| Formula | Symmetry | Case | Method | Remark | Result |
|---|---|---|---|---|---|
| cubic Al$_3$Sc | Pm$\bar{3}$m | L12, [110] uniaxial compression, all other stresses zero | PBEsol | - | compressive Cauchy stress at a compressive strain of 12% 38.3 GPa; compressive Cauchy stress at a compressive strain of 14% 48.8 GPa; compressive Cauchy stress at a compressive strain of 16% 61.7 GPa |
| GaAs | - | O$_\text{As}$, net spin moment: 1 μB for charge 0, 0 μB for charge -1 | HISS + one-dimensional multiphonon theory with HSE06 coupling | one charge is never the lowest (negative U); one vibration describes it poorly; from an extrapolated curve; such values missed their lab check badly, and real capture can be far faster | direct non-radiative multiphonon capture cross-section for holes at 300 K, defect initially in charge state -1 3.7e-14 cm² |
| amorphous phase of In-Ga-Zn-O with 3:1:1 cation stoichiometry | - | Ga atom (bonded to 5 O; to 4 O without the defect; 3.60 Å from the defect) at an O vacancy with one H 2.8 Å away (charge -1; as H on metal; the missing O was bonded to 3 In; the metals nearest to the vacant site are In at 1.6 Å, In at 1.8 Å, In at 2.3 Å, In at 3.2 Å and Ga at 3.6 Å) | HSE06 on r2SCAN geometries | such values missed their lab check; a learned potential made the glass; it may ionize in a larger cell; metals trap two of the electrons, and in HSE06 such forms are almost never as stable as charge +1 | C_Q(⁷¹Ga) -8.3 MHz |
| amorphous Ga-Zn oxide (Ga:Zn = 1:1) | - | O atom (bonded to 2 Ga and 1 Zn at 1.79 to 2.01 Å), defect-free, quenched sample 5 | LAK on r2SCAN geometries | such values missed their lab check; a learned potential made the glass | ¹⁷O NMR quadrupolar coupling parameter C_Q 4.24 MHz |
| tetragonal (P42/nmc) ZrO2 with Ge on 6.25% of the cation sites and Sn on 6.25% of the cation sites | - | stress-free, one quasi-random Zr28Ge2Sn2O64 cell | r2SCAN+rVV10 | - | cell volume divided by the number of cation sites 33.62 Å3 |
| a-InGaO (In:Ga = 1:2) | - | Ga atom (bonded to 4 O; 3.23 Å from the defect) at interstitial H (charge -1; as a hydroxyl; nearest metals Ga at 2.4 Å, Ga at 2.5 Å, Ga at 2.5 Å, In at 2.9 Å and Ga at 3.2 Å) | LAK on r2SCAN geometries | such values missed their lab check; a learned potential made the glass; metals trap two of the electrons, and in HSE06 such forms are almost never as stable as charge +1 | C_Q(⁷¹Ga) -14.6 MHz |
| In dangling bond with two As and one O back bonds near the interface between HfO$_2$ and In-terminated InAs(001) | - | 0.3 Å into the InAs from interface 1, the upper cation-terminated (001) face of InAs against HfO2, total charge 0, reaction: In• + NH3 → In-NH2 + H | r2SCAN | one path at one site in one model; the released atom ends up bonded, not free; not checked against measurements | energy of the transition state relative to the final state 0.86 eV |
| amorphous SiO2 of ordinary density, built by bond switching | - | reaction Si-O + H2 → Si-H + H-O of one molecule with one Si-O bond, at one 1.62 Å bond picked as typical, with the attacked Si bonded to 4 O, and the leaving O to 2 Si at an angle of 127° to the bond | rev-vdW-DF2 on r2SCAN+rVV10 geometries | not checked against measurements; the glass is a bond-switching model | energy of the pre-reaction complex relative to the gas-phase molecule and the bare glass 0.03 eV |
| β-Si$_3$N$_4$(0001) carrying 6.0 F nm⁻² and 6.0 NH nm⁻² | - | Hf atom (in C11H13Hf; bonded to 11 C, and to F of the surface) of reacted HfCp2Me2 (split into C11H13FHf (with F from the slab, with no bond to the surface) and CH3 (on Si)), surface coverage 0.67 nm⁻² | PBEsol ΔSCF on r2SCAN+rVV10 geometries | its lab check passed, but had no case like this; its calibration, in a metal, may not carry over; other products may be lower; less sure for a transition metal in a compound | Hf 4f7/2 binding energy (referenced to the vacuum level of the adsorbate-free surface, calibrated to one measured line) 21.21 eV |
| Mo_i in amorphous Al$_3$O$_3$N | - | in charge state 0, mean value across supercells | r2SCAN | a learned potential made the glass | Bader charge of Mo at the start of migration 0.15 e; net magnetic moment (spin) before the hop 3 Bohr magnetons; distance between Mo and the closest neighboring atom in the initial configuration for migration 2.17 Å; glass strain energy at the initial minimum of the migration path 4.62 eV |
| Ge-Ge bond breaking by HF in aqueous germanium etching (cluster model Ge(GeH$_3$)(OH)$_2$-GeH$_3$) | - | 1 extra explicit H2O, 1 M etchant, direct path, no adduct | PBE0-D3(BJ)/SMD//B3LYP-D4 | this method missed its lab check | complexation free energy at 25 °C (reactant complex minus separated reactants) 13.0 kJ/mol; Gibbs free energy of TS1 (Ge–F formation, Ge–Ge cleavage and H transfer) relative to the separated reactants at 25 °C 177.3 kJ/mol; ΔG of the intermediate vs. separated reactants (bond broken, new group bound to the center, 25 °C) 143.5 kJ/mol; relative free energy of the second transition structure (H transfer) at 25 °C, with the sum of the isolated reactants set to zero 145.7 kJ/mol; relative Gibbs energy of the post-reaction complex (25 °C, separated reactants as zero) 1.3 kJ/mol |
| reaction Ti(CH3NCH2)(N(CH3)2)Cl2* → Ti(N(CH3)2)Cl2* + CH3NCH2* on Si/Ti-terminated Ti5Si3(0001) | - | - | rev-vdW-DF2 | this method missed its lab check; the program warned about an electronic state | barrier height from the adsorbed reactant to the transition state 0.08 eV |